DFT results

r2SCAN gives Dy2RuB6 in Pbam a mean interband ε2 from 800 to 2500 nm of 12.
r2SCAN+rVV10 predicts that Y6SnP2Te3 in C2/m has a mean interband ε2 from 800 to 2500 nm of 7.5.
r2SCAN gives La2Al3Si2 in C2/m a mean interband ε2 from 800 to 2500 nm of 38.
r2SCAN predicts that Sc6SbSe5 in C2/m has a mean interband ε2 from 800 to 2500 nm of 11.
r2SCAN predicts that Ta4GaAl in P4/mcc has a mean interband ε2 from 800 to 2500 nm of 28.
r2SCAN gives HfRuPt2 in P4/mmm a mean interband ε2 from 800 to 2500 nm of 35.
r2SCAN gives Pd6Cu5Ga in Cmmm a mean interband ε2 from 800 to 2500 nm of 29.
r2SCAN+rVV10 gives Nb2PTe2 in R-3m a mean interband ε2 from 800 to 2500 nm of 14.
r2SCAN gives MgNiRh2 in P4/mmm a mean interband ε2 from 800 to 2500 nm of 68.
r2SCAN predicts that Y2Rh3Ir2B4 in Fmmm has a mean interband ε2 from 800 to 2500 nm of 27.
r2SCAN gives La2HfPt4Si3 in P-4m2 a mean interband ε2 from 800 to 2500 nm of 31.
r2SCAN gives La2IrCuSn4 in Amm2 a mean interband ε2 from 800 to 2500 nm of 33.
r2SCAN gives ScHfGa2 in P4/mmm a mean interband ε2 from 800 to 2500 nm of 21.
r2SCAN gives ZrRh2Zn in P4/mmm a mean interband ε2 from 800 to 2500 nm of 22.
r2SCAN predicts that CrMn2Ir in P4/mmm has a mean interband ε2 from 800 to 2500 nm of 24.
r2SCAN predicts that TiAgIn2 in P4/mmm has a mean interband ε2 from 800 to 2500 nm of 30.
r2SCAN predicts that ScPd5Ga in P4/mmm has a mean interband ε2 from 800 to 2500 nm of 21.
r2SCAN gives Sc6SiTe3S2 in C2/m a mean interband ε2 from 800 to 2500 nm of 9.5.
r2SCAN gives LiRh2Si2 in P4/mbm a mean interband ε2 from 800 to 2500 nm of 23.
r2SCAN predicts that HfPt7Si2 in I4/mmm has a mean interband ε2 from 800 to 2500 nm of 23.
r2SCAN gives HfTiRh in P4/mmm a mean interband ε2 from 800 to 2500 nm of 43.
r2SCAN predicts that Cu3Ag in P4/mmm has a mean interband ε2 from 800 to 2500 nm of 5.9.
r2SCAN gives NbVW6 in P4/mmm a mean interband ε2 from 800 to 2500 nm of 31.
r2SCAN predicts that ZrNiIn5 in P4/mmm has a mean interband ε2 from 800 to 2500 nm of 34.